DFT results

MACE-MPA-0 (machine-learned potential) gives Zr2Ru3PdSi3 (Amm2, #38) (remark: without LO-TO splitting) a highest Γ-point phonon frequency of 380 cm^-1.
DFT-LDA predicts that Ga4AlN4As (Imm2, #44) has a mean atomic volume of 12.8 A^3/atom.